crystal	space group	system	theory	remark	result
manganese diboride	P6/mmm, No. 191	Ti<sub>Mn</sub> defect, 1-in-8 replacement	DFT-PBEsol	-	density of states within about 0.4 eV of the Fermi level 0.335 states/eV per atom; spin polarisation near the Fermi level -10.78 %; net spin moment of the cell 2.674 μB; largest spin moment on one atom 2.110 μB
NbMo<sub>2</sub>TiS<sub>8</sub>	P3m1, No. 156	Sb<sub>Mo</sub> defect (site 2 of 2), 1-in-6 replacement	PBE+D3(BJ)	-	density of states within about 0.4 eV of the Fermi level 0.406 states/eV per atom
MgNi	Pm-3m, No. 221	Pt<sub>Ni</sub> defect, 1-in-16 replacement	WC	-	density of states within about 0.4 eV of the Fermi level 0.473 states/eV per atom
rhenium(VI) oxide	P6<sub>3</sub>22, No. 182	Nb<sub>Re</sub> defect, biaxial ε<sub>∥</sub> = +1.5% on (0001), 8.33% Nb	DFT-PBEsol	-	density of states within about 0.4 eV of the Fermi level 0.252 states/eV per atom
PdPt<sub>6</sub>Li	P4/mmm, No. 123	V<sub>Li</sub>[0] defect, cell size N<sub>atoms</sub> = 32	DFT-PBE	-	density of states within about 0.4 eV of the Fermi level 1.107 states/eV per atom
Na2BaNBr	P4/mmm	Cd substituting for Na, 6.25% Cd	DFT-PBEsol	-	density of states within about 0.4 eV of the Fermi level 0.209 states/eV per atom
W<sub>2</sub>Nb<sub>2</sub>S<sub>5</sub>Se<sub>3</sub>	P3m1, No. 156	S<sub>Se</sub>[0] defect (site 2 of 3), cell size N<sub>atoms</sub> = 48	GFN1-xTB (tight binding)	-	density of states within about 0.4 eV of the Fermi level 0.525 states/eV per atom
CrNbLa<sub>2</sub>Ge<sub>6</sub>	P-3m1, No. 164	-	DFT-PBEsol	-	density of states within about 0.4 eV of the Fermi level 0.451 states/eV per atom; energy of mixing from LaCrGe3 and LaNbGe3 in the P63/mmc structure 7.709 meV/atom; shear modulus (Hill average) 68.09 GPa; Young's modulus (Hill average) 167.9 GPa; highest zone-centre vibration of the computed cell 275.5 cm⁻¹; Poisson's ratio (Hill average) 0.233
ordered Hf<sub>0.5</sub>Ti<sub>0.5</sub>Si<sub>2</sub>	F222, No. 22	V<sub>Si</sub>[0] defect (10-fold site), cell size N<sub>atoms</sub> = 36	DFT-PBEsol	-	density of states within about 0.4 eV of the Fermi level 0.414 states/eV per atom
AlTa<sub>3</sub>C<sub>2</sub>	P6<sub>3</sub>/mmc, No. 194	Zr<sub>Ta</sub> defect (3-fold site), x_Zr = 5.56%	DFT-PBEsol	-	density of states within about 0.4 eV of the Fermi level 0.237 states/eV per atom
Rh<sub>2</sub>YSi<sub>2</sub>	I4/mmm, No. 139	Au<sub>Rh</sub> defect, 1-in-10 replacement	rSCAN	-	density of states within about 0.4 eV of the Fermi level 0.447 states/eV per atom
MoTaS<sub>2</sub>Se<sub>2</sub>	P3m1, No. 156	-	optB88-vdW	doubtful	density of states within about 0.4 eV of the Fermi level 0.361 states/eV per atom